Simulation summary

α-cristobalite SiO2(101) with 4.9 single silanols per nm², etch step (*CH2)2(*O)SiF + HF(g) + H2O(g) → (*CH2)(*O)SiF2 + *CH3 + H2O(g) (HF breaking the Si-C back bond, with H2O as the proton's relay; CH2 in place of two of the site's O neighbours), 1.63 nm² cell by RPBE//r2SCAN+rVV10 (remark: not checked against measurements) => coadsorption energy of the two molecules before reaction (negative = bound) -0.78 eV, net reaction energy including product desorption, relative to the separated reactants -0.26 eV, energy change from the separated reactants to the products as adsorbed, desorption not included -0.47 eV, desorption energy (E_des) of the gas-phase product 0.22 eV
gas-phase reaction TaCl4(OiPr) → TaCl4(OH) + propene by r2SCAN-D4//PBE0-D3(BJ) (remark: not checked against measurements) => one-step enthalpy of the transition state relative to the reactants at 298 K 150.5 kJ/mol